HISS predicts that the (11-20) surface of Ti4InGeC2 [P-6m2] (4.6 Å film) has a density of electronic states g(E) within roughly 0.2 eV on either side of the Fermi level of 0.330 states/eV per atom.
LDA predicts that the (1 0 0) face of Hf<sub>2</sub>TiC<sub>2</sub> [C2/m] (9.5 Å slab) has a density of electronic states g(E) within roughly 0.2 eV on either side of the Fermi level of 0.648 states/eV per atom.
MS-B86bl predicts that Rb<sub>2</sub>TcBr<sub>2</sub>I<sub>4</sub> [C2/m] has a density of electronic states g(E) within roughly 0.2 eV on either side of the Fermi level of 1.371 states/eV per atom.
r2SCAN predicts that the (0 0 1) face of ScZrZn<sub>3</sub> [Cmcm] (8.5 Å slab) has a density of electronic states g(E) within roughly 0.2 eV on either side of the Fermi level of 1.271 states/eV per atom.
HISS+SOC predicts that the (0001) face of Rh<sub>3</sub>Ga<sub>2</sub>Al<sub>2</sub> [R-3m] (20.2 Å slab) has a density of electronic states g(E) within roughly 0.2 eV on either side of the Fermi level of 0.377 states/eV per atom.
HSEsol predicts that the (1 0 0) face of Ti<sub>2</sub>Nb<sub>3</sub>Ru<sub>5</sub> [C2/m] (12.9 Å slab) has a density of electronic states g(E) within roughly 0.2 eV on either side of the Fermi level of 0.520 states/eV per atom.
PBEsol predicts that a (001) film of PtCu4 (about 7 Å thick, with Co for the outermost Cu) has a density of electronic states g(E) within roughly 0.2 eV on either side of the Fermi level of 1.224 states/eV per atom, a degree of spin polarisation around E<sub>F</sub> of -72.77 % and a maximum site-projected spin moment of 1.886 Bohr magnetons.
HSE12s predicts that the (10-10) face of TaMo<sub>7</sub> [R-3m] (5.1 Å slab) has a density of electronic states g(E) within roughly 0.2 eV on either side of the Fermi level of 0.722 states/eV per atom.
r2SCAN predicts that the (11-20) face of Zr<sub>2</sub>S<sub>3</sub> [R-3] (9.2 Å slab) has a density of electronic states g(E) within roughly 0.2 eV on either side of the Fermi level of 0.382 states/eV per atom.
PBEsol gives CaLaS<sub>2</sub> [P4/mmm] a density of electronic states g(E) within roughly 0.2 eV on either side of the Fermi level of 0.305 states/eV per atom, an average Fermi velocity of 7.436 10⁵ m/s, a G<sub>VRH</sub> of 44.17 GPa, a Hill-averaged Young's modulus of 111.1 GPa, a c<sub>11</sub> of 133.4 GPa and a c<sub>12</sub> of 75.05 GPa.
HSE06 predicts that the (1 1 0) face of TiV<sub>5</sub> [C2/m] (3.6 Å slab) has a density of electronic states g(E) within roughly 0.2 eV on either side of the Fermi level of 0.932 states/eV per atom.
r2SCAN predicts that Ni<sub>5</sub>Sn [Cmmm] has a density of electronic states g(E) within roughly 0.2 eV on either side of the Fermi level of 0.985 states/eV per atom, a degree of spin polarisation around E<sub>F</sub> of -59.97 % and a maximum site-projected spin moment of 0.472 Bohr magnetons.
LDA+SOC gives the (0 1 0) face of AuAl [Pnma] (7.0 Å slab) (remark: doubtful) a density of electronic states g(E) within roughly 0.2 eV on either side of the Fermi level of 0.307 states/eV per atom.
LDA gives the (001) surface of RhIn4 [P4/mmm] (17.9 Å film) a density of electronic states g(E) within roughly 0.2 eV on either side of the Fermi level of 0.507 states/eV per atom.
r2SCAN predicts that the (0001) face of Ca<sub>4</sub>Ag<sub>2</sub>Ga [R-3m] (8.3 Å slab) has a density of electronic states g(E) within roughly 0.2 eV on either side of the Fermi level of 0.622 states/eV per atom.
HSE06 predicts that the (010) surface of Mg2Y3Au3In [Amm2] (13.0 Å film) has a density of electronic states g(E) within roughly 0.2 eV on either side of the Fermi level of 0.686 states/eV per atom.